Calculated properties

Task: estimate the derived from Berry phases for the Born charges (r2SCAN) result for Gd2ZrO5 (No. 14).
Answer: max. principal BEC of Zr 6.37 e